We ran r2SCAN on Ga3B5N6Sb2 [Pm] (at 7.5 GPa) and found that its density of states N(E) averaged over approximately EF ± 0.4 eV is 0.125 states/eV per atom. When W4CrNbCN5 [Pm] is calculated with HSEsol, the density of states N(E) averaged over approximately EF ± 0.4 eV is 0.209 states/eV per atom, the near-EF spin polarization is 16.80 % and the highest spin magnetic moment among all atomic sites is 2.660 μB. We ran BEEF-vdW on Al12Rh3Ir [Imm2] and found that its density of states N(E) averaged over approximately EF ± 0.4 eV is 0.226 states/eV per atom. We ran r2SCAN on Sc2IrCo [P4/mmm] (P4/mmm order with 33% unlike pairs) and found that its density of states N(E) averaged over approximately EF ± 0.4 eV is 0.278 states/eV per atom, its near-EF spin polarization is 26.82 % and its highest spin magnetic moment among all atomic sites is 1.111 μB. We ran HSE06 on IrGe4 [P3121] (-1.5% biaxial strain in the (0001) plane) and found that its density of states N(E) averaged over approximately EF ± 0.4 eV is 0.178 states/eV per atom, its elastic strain energy is 6.356 meV per atom and its ⟨σ∥⟩ (tension positive) is -3.915 GPa. When C10H6Br2AuI4N2 [P-1] is calculated with optB88-vdW (remark: doubtful: a missing or small moment may come from starting with too little spin, or none), the density of states N(E) averaged over approximately EF ± 0.4 eV is 0.112 states/eV per atom. When Sn2Cu4SeSTe4 [Cm] (on the lattice of Cu4Ge2SeSTe4) is calculated with PBEsol, the density of states N(E) averaged over approximately EF ± 0.4 eV is 0.214 states/eV per atom. We ran PBEsol on Zr5RuN5 [C2/m] (-1.5% uniaxial strain along [100]) and found that its density of states N(E) averaged over approximately EF ± 0.4 eV is 0.533 states/eV per atom and its uniaxial normal stress (compression negative) is -3.688 GPa. When Ru4CuAl3 [P4/mmm] is calculated with r2SCAN, the density of states N(E) averaged over approximately EF ± 0.4 eV is 0.905 states/eV per atom. When Y6P3As2Bi [C2/m] is calculated with BEEF-vdW, the density of states N(E) averaged over approximately EF ± 0.4 eV is 0.137 states/eV per atom. We ran HSE06 on Ni2CaSb2O4Se2 [I4/mmm] (+2.4% uniaxial strain along [110]) and found that its density of states N(E) averaged over approximately EF ± 0.4 eV is 0.275 states/eV per atom. We ran WC on Ni3Ir8 [C2/m] and found that its density of states N(E) averaged over approximately EF ± 0.4 eV is 1.200 states/eV per atom. When LuFeSi [Pnma] (on the lattice of ScFeSi) is calculated with MS2, the density of states N(E) averaged over approximately EF ± 0.4 eV is 0.872 states/eV per atom. We ran PBEsol on SnNi2Cr [Pm-3m] (remark: not the ground state) and found that its density of states N(E) averaged over approximately EF ± 0.4 eV is 0.812 states/eV per atom, its near-EF spin polarization is 36.02 % and its highest spin magnetic moment among all atomic sites is 2.386 μB. We ran SG4 on Au6Pt5 [Immm] and found that its density of states N(E) averaged over approximately EF ± 0.4 eV is 0.831 states/eV per atom. We ran r2SCAN on Y8P4TeSe3 [Imm2] (at 2 GPa) and found that its density of states N(E) averaged over approximately EF ± 0.4 eV is 0.349 states/eV per atom. We ran r2SCAN on LaMnRuP2 [F222] and found that its density of states N(E) averaged over approximately EF ± 0.4 eV is 0.612 states/eV per atom and its energy relative to the I-4m2 ordering is -20.00 meV per atom. When In2Ag6Cu3 [C2/m] (on the lattice of Au3Ag6In2) is calculated with PBEsol, the density of states N(E) averaged over approximately EF ± 0.4 eV is 0.300 states/eV per atom. We ran PBEsol on Fe2HfSr3O9 [P4/mmm] and found that its density of states N(E) averaged over approximately EF ± 0.4 eV is 0.222 states/eV per atom, its near-EF spin polarization is -42.11 % and its highest spin magnetic moment among all atomic sites is 2.694 μB. When Al2TaO4 [Imma] (on the lattice of TaGa2O4) is calculated with HSE06, the density of states N(E) averaged over approximately EF ± 0.4 eV is 0.288 states/eV per atom. We ran revTPSS on Sn2TiWSe8 [C2/m] (+1% biaxial strain in the (001) plane) (remark: doubtful: the average over energy may be far from the value at the Fermi level itself, and can even change the other way) and found that its density of states N(E) averaged over approximately EF ± 0.4 eV is 0.491 states/eV per atom. We ran rev-vdW-DF2 on Al3B3N4As2 [P3m1] (remark: doubtful: the average over energy may be far from the value at the Fermi level itself, and can even change the other way) and found that its density of states N(E) averaged over approximately EF ± 0.4 eV is 0.097 states/eV per atom. We ran GAM on Al3Sc5 [I4/mcm] and found that its density of states N(E) averaged over approximately EF ± 0.4 eV is 1.070 states/eV per atom. When La5Ag2Sn [I4/mcm] is calculated with r2SCAN, the density of states N(E) averaged over approximately EF ± 0.4 eV is 1.194 states/eV per atom.